First-principles data

* ordered In0.25Ga0.5Al0.25Sb (Cm): PET-OMat-S (machine-learned potential) E_f -0.12 eV/atom
* CuAuHf2Si4 (P-4m2): PBEsol E_f -0.51 eV/atom